DFT results

Crystal & Symmetry & System & Method & Remark & Fermi contact term for ⁶⁹Ga [MHz] & Axial hyperfine coupling constant b of ⁶⁹Ga (with A∥ = a + 2b) [MHz] \\
\hline
wurtzite GaN & P63mc & B on Ga's site next to a vacancy of Ga, charge 0, spin 3/2, about C1 symmetry, nucleus: Ga with 4 N at 1.92 to 1.99 Å, 3.62 Å from the atom with the most spin & PBEsol on HSE06 geometries & the isotropic part lacks core polarization & -28.6 & 0.16 \\